DFT results

[rev-vdW-DF2] the reaction IrF* → Ir* + F* on Al/Ir-terminated IrAl(110) precovered with 15.6 Al per nm², 1.02 nm² cell (remark: this method missed its lab check on clean surfaces' barriers; the surface itself rearranges; no saddle, as the path falls straight to the products): highest energy on the proposed pathway, referenced to products adsorbed on separate slabs = 0.98 eV
[rev-vdW-DF2] surface reaction N2O(ad) → N2(ad) + O(ad) on ethylbenzene-modified Mo(110) (1.7 molecules nm⁻²), 1.75 nm² cell, PhEt: ethylbenzene (remark: this method missed its lab check on clean surfaces' barriers; the layer rearranges into a higher form than its reference, and a lower one may exist; the search may have missed a lower arrangement of the layer; no saddle was found on the path): highest energy on the proposed pathway, referenced to products adsorbed on separate slabs = 3.32 eV, apparent activation energy along the proposed path, relative to the reactant in the gas phase = -2.89 eV
[rev-vdW-DF2] the reaction Si3H8* → SiH3SiH2SiH2* + H* on Si-terminated NbSi2(10-12) precovered with 16.9 Nb per nm², 1.53 nm² cell (remark: this method missed its lab check on clean surfaces' barriers; the surface itself rearranges; the layer rearranges into a lower form than its reference; an adsorbed state may be short-lived; the layer is metastable; no saddle, as the path falls straight to the products; a reactant or product has no intact minimum; further bonds break past the saddle): highest energy on the proposed pathway, referenced to products adsorbed on separate slabs = 2.64 eV
[optB88-vdW//rev-vdW-DF2] SiHCl3* → SiHCl2* + Cl* on Mo-precovered, Si-terminated tetragonal MoSi2(112) (19.4 Mo/nm²), simulation cell of 1.24 nm² in the surface plane (remark: the same calculation in rev-vdW-DF2 missed its lab check on clean surfaces' barriers; the surface itself rearranges; the layer rearranges into a lower form than its reference; a pose with a barely broken bond is lower; an adsorbed state may be short-lived; no saddle was found on the path; further bonds break past the saddle): highest energy on the proposed pathway, referenced to products adsorbed on separate slabs = 3.53 eV
[r2SCAN+rVV10//rev-vdW-DF2] the reaction SiH2I2* → SiH2I* + I* on Si-terminated C54-TiSi2(111) precovered with 10.3 Cl per nm², 1.36 nm² cell (remark: the same calculation in rev-vdW-DF2 missed its lab check on clean surfaces' barriers; the surface itself rearranges; the layer rearranges into a higher form than its reference, and a lower one may exist; an adsorbed state may be short-lived; the layer rearranges into a lower form than its reference; the layer has a lower arrangement that the search missed; the barrier may be too high, as the path starts above the reactants' lowest state; counts from the reactant's rearranged layer; the top may be too high, as its layer is in a higher form than the reactant's; may include a further rebuilding of the surface; no saddle was found on the path): highest energy on the proposed pathway, referenced to products adsorbed on separate slabs = 2.40 eV
[r2SCAN+rVV10//rev-vdW-DF2] dissociation of adsorbed Si2H6 into adsorbed SiH3SiH2 and H on the Co-covered, Si-terminated CoSi2(111) surface (5.4 Co nm⁻²), simulation cell of 1.12 nm² in the surface plane (remark: the same calculation in rev-vdW-DF2 missed its lab check on clean surfaces' barriers; may include the slab's own magnetism; no saddle was found on the path; a reactant or product has no intact minimum): highest energy on the proposed pathway, referenced to products adsorbed on separate slabs = 0.97 eV, apparent activation energy along the proposed path, relative to the reactant in the gas phase = -2.69 eV
[optB88-vdW//rev-vdW-DF2] loss of one O atom from adsorbed O3 to the Ir(111) surface, leaving O2* and O*, at a PF3 precoverage of 2.9 per nm², simulation cell of 1.03 nm² in the surface plane (remark: the same calculation in rev-vdW-DF2 missed its lab check on clean surfaces' barriers; no saddle, as the path falls straight to the products; the top lies below the separated reactants or products): highest energy on the proposed pathway, referenced to products adsorbed on separate slabs = 2.07 eV, apparent activation energy along the proposed path, relative to the reactant in the gas phase = -2.80 eV
[RPBE//rev-vdW-DF2] the reaction H2* → 2 H* on Ru(10-15) precovered with 1.8 dmbd per nm², 1.69 nm² cell, dmbd: 2,3-dimethylbutadiene (remark: no saddle was found on the path): highest energy on the proposed pathway, referenced to products adsorbed on separate slabs = 0.69 eV, apparent activation energy along the proposed path, relative to the reactant in the gas phase = -0.33 eV